Calculated properties

We ran HSE06 on a sheet of SnSSe (remark: doubtful) and found that its electron affinity is 5.1 eV. When a sheet of MoSSe is calculated with revPBE (remark: doubtful), the electron affinity is 4.5 eV.